Compound	Symmetry	Case	Method	Remark	Result
the gas-phase dissociation Sc(OH)(OiPr)2⁻ → Sc(OiPr)2⁻ + OH	-	-	ωB97M-V//ωB97X-D3(BJ)	not checked against measurements	dissociation energy at 0 K 4.91 eV
m-ZrO<sub>2</sub>(-111) surface, modified from bare by replacing O with 2 Cl (3.0 nm⁻²)	-	recoil ejection of ZrCl from the surface, kick along the outward normal to the group ZrCl as a whole with ligands that it shared with its neighbours, which has 4 Zr-O, 1 Zr-Cl and 1 Cl-Zr bonds to the surface and whose Zr lies 2.35 Å below the highest atom, 1.33 nm² cell at 0 K, one trajectory after a recoil of 21.91 eV, the departing fragment being the kicked atoms with any ligands that hung on them, less any that have broken away	r2SCAN molecular dynamics	-	force pulling the departing fragment back (at 89.89 fs) 4.07 eV/Å; force pulling the departing fragment back (at 112.39 fs) -2.58 eV/Å; force pulling the departing fragment back (at 136.26 fs) 6.15 eV/Å; force pulling the departing fragment back (at 173.95 fs) 5.36 eV/Å; force pulling the departing fragment back (at 224.61 fs) 1.39 eV/Å; force pulling the departing fragment back (at 302.43 fs) -0.83 eV/Å
Sn at the (310)[001] Σ5 STGB of bcc W	-	substituting for W, 1.26 solute atoms per nm²	PBEsol + Landauer transport	the same calculation in r2SCAN missed its lab check on pure metals' clean boundaries; may not be converged	specific resistance added to the clean boundary's 0.2 fΩ m²; specific resistance 1.23 fΩ m²; mean electron reflection probability 54.0 %; Landauer conductance per area 0.4383 ×10¹⁵ S/m²
clean Mo(110) surface	-	band of the wag of H bonded to B and Mo (2 modes per cell) at the reacting site after the step BH3 → BH2* + H*, 1.1 nm² cell	r2SCAN+rVV10	not checked against measurements; the product may have lower forms	infrared intensity (per cell, field normal to the surface) 0.0 km/mol
amorphous Ga-Zn oxide (Ga:Zn = 1:5)	-	O atom (bonded to 1 Ga and 2 Zn; 3.34 Å from the defect) (the higher in coupling of 2 such) at interstitial H (charge +1; as a hydroxyl; nearest metals Zn at 2.4 Å, Ga at 2.5 Å, Zn at 2.6 Å, Zn at 2.6 Å and Zn at 2.8 Å)	LAK on r2SCAN geometries	such values missed their lab check; a learned potential made the glass; includes a lasting rearrangement of the glass	quadrupole coupling C_Q of ¹⁷O 4.61 MHz
[1-210] symmetric tilt grain boundary with (30-31) boundary plane in hcp Ti	-	-	r²SCAN	not checked against measurements; r2SCAN puts another bulk phase lower; may depend on the cell's size	work of separation 3.60 J/m²
Rh(100) surface carrying 3.5 adsorbed chlorine atoms per nm², with no termination before adsorption	-	reaction HCl(g) → Cl(surface) + 1/2 H2(g), 1.15 nm² cell	rev-vdW-DF2//r2SCAN+rVV10	r2SCAN+rVV10 missed its lab check	mean reaction energy (from zero up to this coverage) -1.51 eV
β-Si3N4	P63/m	Nb on Si's site, charge -1, spin 1, about Cs symmetry, nucleus: Si with 4 N at 1.67 to 1.76 Å, 3.02 Å from the atom with the most spin, mean of 2 alike	DD-PBE0 on HSE06 geometries	-	net spin on the atom (in its Voronoi cell) 0.034 electrons
a free-standing (111) film of 6 cation layers cut from polar orthorhombic (Pca21) ZrO2	-	polar axis c, with 1 × (OH⁻ added on the positive face and H⁺ added on the negative face), doped with 1 Ge for Zr per 46 Å² cell, dopants in the outermost cation layer at the polarization's positive face	r2SCAN+rVV10	not checked against measurements	solution energy (taking up rutile GeO2 and giving off monoclinic ZrO2) 0.502 eV per Ge
gaseous BiF4	-	name: bismuth tetrafluoride	binary-encounter-Bethe (BEB) theory on G0W0 levels//ωB97X-D3(BJ)	not checked against measurements	total electron-impact ionization cross section at 12 eV 0.00852 Å²; total electron-impact ionization cross section at 15 eV 0.0906 Å²; total electron-impact ionization cross section at 20 eV 1.45 Å²; total electron-impact ionization cross section at 30 eV 4.07 Å²; total electron-impact ionization cross section at 50 eV 6.85 Å²; total electron-impact ionization cross section at 70 eV 7.98 Å²
interstitial N in the subsurface region of the Si/Ti-terminated C54 TiSi<sub>2</sub>(131) surface	-	axes a < b < c, 1.4 N atoms/nm², most stable site 2.15 to 4.3 Å deep	rev-vdW-DF2	-	largest displacement of a host atom 0.39 Å; strain energy of the host lattice 1.09 eV
amorphous In-Ga-Zn oxide (In:Ga:Zn = 1:3:2)	-	O atom (bonded to 4 Zn; to 1 Ga and 3 Zn without the defect; 2.18 Å from the defect) at an O vacancy holding two H (charge +2; as one H on metal and a hydroxyl; the missing O was bonded to 2 Ga and 2 Zn; nearest metals Zn at 1.5 Å, Ga at 1.9 Å, Zn at 2.2 Å, Ga at 2.3 Å and Ga at 3.3 Å)	LAK on r2SCAN geometries	such values missed their lab check; a learned potential made the glass; the sign means little, as η is near 1	quadrupole coupling C_Q of ¹⁷O -3.69 MHz
HfZrO<sub>4</sub>	Pc	defect pair of a Ta substitutional on Hf and a N substitutional on O, polar orthorhombic phase, Hf and Zr in alternate (001) planes, charge -2, on the O site with 2 Hf at 2.13 to 2.25 Å and 2 Zr at 2.13 to 2.26 Å, atom: O with 1 Hf at 2.04 Å, 1 Ta at 2.12 Å, 2 Zr at 2.16 to 2.62 Å, 2 O at 2.49 to 2.56 Å and 1 N at 2.63 Å, 2.1 Å from the defect	r²SCAN	-	Bader charge of O (ground state) -1.33 e; change in the Bader charge of O (from the perfect crystal) -0.01 e
diamond cubic Si	-	defect pair of interstitial N and a substitutional Bi dopant, charge +1, spin 1/2, about Cs symmetry, nucleus: Si with 4 Si at 2.34 to 2.36 Å, 3.73 Å from the atom with the most spin, mean of 2 alike	r2SCAN on HSE06 geometries	sensitive to the k-mesh	net spin on the atom (in its Voronoi cell) 0.027 electrons
O on C's site with added H near the interface of nitrided SiO2 on the polar faces of 4H-SiC	-	0.9 Å into the 4H-SiC from interface 1, the Si face, (0001), of 4H-SiC against nitrided SiO2	HSE	one site in one model	net spin moment (charge state -1) 0.00 μB
polar orthorhombic (Pca21) Hf0.5Zr0.5O2 with La on 6.25% of the cation sites, compensating vacancies on 1.56% of the O sites and uncompensated vacancies on 1.56% of the O sites	-	stress-free, one quasi-random Hf15Zr15La2O62 cell, uniform polarization reversal with the polar and spacer layers swapping roles	r²SCAN	not checked against measurements	switching barrier 59.1 meV per formula unit; energy of the reversed state relative to the start, with the dopants left in place 31.2 meV per formula unit; spontaneous polarization (half the charge switched along c) 44.5 μC/cm²